First-principles data

| formula | space group | system | functional | remark | ¹⁴N HFC principal value Aii (lowest in magnitude) [MHz] | intermediate-magnitude principal value of the ¹⁴N hyperfine tensor [MHz] | principal ¹⁴N hyperfine coupling constant of largest magnitude [MHz] | core contribution to A_iso(¹⁴N) [MHz] |
|---|---|---|---|---|---|---|---|---|
| wurtzite aluminium nitride | P63mc | defect pair of an O-for-N substitution and a Si-for-Al substitution, charge +1, spin 1/2, about Cs symmetry, nucleus: N with 1 Si at 1.78 Å and 3 Al at 1.91 to 1.95 Å, 1.78 Å from the atom with the most spin | HSE06 | this charge is never the stable one | 25.0 | 25.5 | 36.3 | -2.99 |